Crystal	Symmetry	System	Theory	Remark	Result
Zn6BeSe7	R3m, No. 160	-	DFT-PBEsol	-	volume 21.6 Å³/atom
Cr3Ge	Fm-3m, No. 225	-	PBEsol+DMFT	-	largest lasting moment of a d shell in the paramagnet 0.611 μB; largest instantaneous moment of a d shell 2.109 μB; mass enhancement of the quasiparticles 1.599
In3NP2	P3m1	-0.8% biaxial strain in the (0001) plane	DFT-r2SCAN	-	lattice constant a 3.933 Å; lattice constant c 9.822 Å; density 5.306 g/cm³; mean distance to the nearest neighbour 2.355 Å; shortest distance from In to its first shell of neighbours 2.172 Å; longest distance from In to its first shell of neighbours 2.545 Å
CuNpPO	P4/nmm, No. 129	-	DFT-r2SCAN	-	magnetic moment 0.76 μB/atom
PuBr3	-	sheet	DFT-PBEsol	-	mean distance to the nearest neighbour 2.900 Å; height between the outermost atoms 4.402 Å; lattice constant a 3.952 Å; lattice constant b 8.974 Å; mean distance from the Br site to its first shell of neighbours 3.023 Å
GaSeF	C2/m, No. 12	-	r2SCAN+D3(BJ)	-	formation energy -1.56 eV/atom
AlIr6Mg5	Immm, No. 71	-	DFT-PBEsol	-	density of states within about 0.4 eV of the Fermi level 0.706 states/eV per atom; shear modulus (Hill average) 79.26 GPa; Young's modulus (Hill average) 205.3 GPa; Poisson's ratio (Hill average) 0.295; longitudinal speed of sound in a polycrystal 4.666 km/s; transverse speed of sound in a polycrystal 2.517 km/s
TaMoCo3Al3	Pmm2	-	MACE-MPA-0 (machine-learned potential)	-	volume 13.5 Å³/atom
PdHf	P4/nmm, No. 129	biaxial ε_∥ = -3%, (110) plane	DFT-PBEsol	-	volume 17.0 Å³/atom
CH4N2S	Pmc21	-	rVV10	-	volume 10.7 Å³/atom
GaCo6Fe5	Cmmm, No. 65	+1.5% [001]/[010] shear strain	DFT-PBEsol	-	magnetic moment 1.93 μB/atom
C6H8B2Te4	P-1, No. 2	P = 2 GPa	HSE06+D3	-	longest distance from Te to its first shell of neighbours 1.669 Å; change in volume -18.31 %
Ti4MgN5	Immm, No. 71	-	PET-MAD-S 1.6 (machine-learned potential)	-	volume 9.6 Å³/atom
RuSi2	P4/mmm	-	DFT-r2SCAN	-	elastic constant C13 109.6 GPa; elastic constant C33 433.0 GPa; elastic constant C44 95.92 GPa; Poisson's ratio (Hill average) 0.254; longitudinal speed of sound in a polycrystal 7.459 km/s; transverse speed of sound in a polycrystal 4.283 km/s
InScMgSiO6	R3, No. 146	in the MgAlInSiO6 lattice	DFT-r2SCAN	doubtful	hole mass (harmonic mean over directions) 2.874 m_e
Ta2Bi4O11	P-1, No. 2	-	DFT-PBEsol	-	volume 14.4 Å³/atom